| Crystal | Symmetry | Theory | Superconducting Tc (mu* = 0.10) [K] | Superconducting Tc (mu* = 0.16) [K] |
|---|---|---|---|---|
| W3Mo | P4/mmm | PBEsol + spin-orbit coupling | 0.00 | 0.00 |
| YZr2N3 | I4/mmm | DFT-r2SCAN | 11 | 5.8 |
| Pt$_{4}$Si | P4/nmm, no. 129 | DFT-r2SCAN | 0.00 | 0.00 |
| PtSc$_{2}$ | Pnma, no. 62 | PBEsol + spin-orbit coupling | 1.5 | 0.43 |
| Ni$_{2}$P$_{2}$Sr | I4/mmm, no. 139 | DFT-r2SCAN | 4.0 | 1.7 |
| MoPRh | Pnma, no. 62 | DFT-r2SCAN | 0.11 | 0.00 |
| Ca2Cu | Pnma | DFT-r2SCAN | 0.00 | 0.00 |
| IrB | Cmcm | PBEsol + spin-orbit coupling | 0.00 | 0.00 |
| dihafnium sulfide | P6$_{3}$/mmc, no. 194 | DFT-r2SCAN | 0.00 | 0.00 |
| MgNi2Sb | Fm-3m | PBEsol + spin-orbit coupling | 1.6 | 0.58 |
| CuIr$_{2}$La$_{2}$ | Immm, no. 71 | DFT-r2SCAN | 2.3 | 1.1 |
| Pd3In | Pm-3m | DFT-r2SCAN | 0.00 | 0.00 |